DFT results

At the GGA-PBE level, tetragonal CsNaPb$_2$Cl$_6$ (P4/mmm) shows an average volume per atom of 37.6 A^3/atom.
According to vdW-DF-C09, AgFeO2 (Cmcm) (+1% uniaxial strain along [100]) has a maximum site-projected spin moment of 3.740 μ_B.
At the r²SCAN level, Mn3SiO5 (C2/m) shows a net spin moment of 0.00 μB/atom.
According to rev-vdW-DF2, monoclinic W$_3$MoS$_5$Se$_3$ (Pm) has a calculated minimum vertical band gap of 1.310 eV.